DFT results

Task: estimate the DFT-r2SCAN result for Rh<sub>2</sub>BaSi<sub>2</sub> [I4/mmm, tetragonal].
Answer: average Bader charge of Ba 1.29 e, average Bader charge of Rh -1.03 e and average Bader charge of Si 0.38 e

Task: estimate the DFT-r2SCAN result for Ba2PtAg3In4 [P-4m2].
Answer: average Bader charge of Ba 1.31 e, average Bader charge of Pt -1.17 e, average Bader charge of Ag -0.63 e and average Bader charge of In 0.11 e

Task: estimate the r²SCAN+rVV10 result for CaSb<sub>2</sub>F<sub>12</sub> [P-1, triclinic].
Answer: average Bader charge of Ca 1.73 e, average Bader charge of Sb 3.40 e and average Bader charge of F -0.71 e

Task: estimate the DFT-r2SCAN result for Cr<sub>4</sub>InAgSe<sub>8</sub> [F-43m, cubic].
Answer: average Bader charge of Ag 0.35 e, average Bader charge of In 1.16 e, average Bader charge of Cr 1.27 e and average Bader charge of Se -0.82 e